Simulation summary

| formula | system | theory | remark | result |
|---|---|---|---|---|
| am-InGaZnO$_{4}$ | Ga atom (bonded to 4 O; 3.91 Å from the defect) at an O vacancy holding one H (charge -1; as H on metal; the missing O was bonded to 1 In, 2 Ga and 1 Zn; nearest metals Ga at 2.0 Å, Zn at 2.0 Å, Ga at 2.2 Å, In at 2.4 Å and Zn at 3.3 Å) | DFT (r2SCAN) | such values missed their lab check; a learned potential made the glass; it may ionize in a larger cell; metals trap two of the electrons, and in HSE06 such forms are almost never as stable as charge +1 | quadrupole coupling C_Q of ⁷¹Ga 19.2 MHz; field-gradient asymmetry η 0.68 |
| Fe-doped monoclinic ZrO$_{2}$ (P21/c) with Fe on 6.25% of cation sites and charge-compensating vacancies on 1.56% of O sites | zero pressure, one Zr$_{30}$Fe$_{2}$O$_{63}$ SQS | HSE06 on r2SCAN+rVV10 geometries | not checked against measurements | highest filled level relative to the polar Pca21 phase's (aligned at the anions) -0.05 eV; lowest empty level relative to the polar Pca21 phase's (aligned at the anions) -0.24 eV |
| interstitial O$_{2}$ molecule in a-InGaZnO of composition In:Ga:Zn = 2:3:1 | void-adjacent site, q = 0 geometry: triplet O$_{2}$, d(O–In) = 2.53 Å, no metal bond on the second O | HISS | a learned potential made the glass; not checked against measurements, and a related check on crystals missed; one site in one model | transition level below conduction band (0/-2) 1.17 eV; transition level below conduction band (0/-1) 1.46 eV; transition level below conduction band (-1/-2) 0.88 eV |
| near-interfacial O_i defect in an a-HfO$_{2}$/a-In$_{3}$GaZn$_{2}$O$_{8}$ stack | 5.8 Å into the amorphous In3GaZn2O8 from interface 2, bonded to 1 O at charge +2, bonded to 1 Ga + 2 In + 1 Zn at charge -2 | hybrid DFT (HSE06) | one site in one model; shallow levels aren't counted; includes a wider rearrangement of the stack; the defect moves or rebonds away from this site | stable charge with the Fermi level at the VBM of amorphous In3GaZn2O8 2 e; stable charge with the Fermi level at the CBM of amorphous In3GaZn2O8 -2 e |